Simulation summary

mBJ predicts that Sn substituting for As (site 1 of 2) in Al5P3As2 (space group R3m) (1 in 8) (remark: doubtful: the moment doesn't fit the electron count, so bands are partly filled on this k-mesh) has a net spin moment of the cell of 0.555 μB and a largest spin moment on one atom of 0.228 μB.